GGA-PBEsol predicts that a neutral vacant Sb site in CsLi2Sb (Pmmn, No. 59) (32-atom cell) (remark: doubtful: the moment doesn't fit the electron count, so bands are partly filled on this k-mesh) has a total spin magnetic moment of the cell of 0.683 μB and a maximum local spin moment of 0.021 μB.